Task: estimate the r²SCAN result for a Ga atom (bonded to 4 O; 3.32 Å from the defect) at interstitial H (charge -1; as H on metal; nearest metals Zn at 1.7 Å, In at 2.2 Å, In at 2.2 Å, Ga at 2.9 Å and In at 3.3 Å) in amorphous InGaZnO4 of low density (4.75 g/cm³) (remark: not checked against measurements; a learned potential made the glass; usually not the lowest form at this charge; includes a lasting rearrangement of the glass; without the cell's charged background, about 0.2 eV higher per unit of positive charge; with the core hole its sign may differ).
Answer: initial-state contribution to the Ga 1s binding energy shift from the average over Ga atoms in the defect-free film -0.50 eV and initial-state chemical shift of the Ga 1s XPS binding energy from the same atom's defect-free value -0.12 eV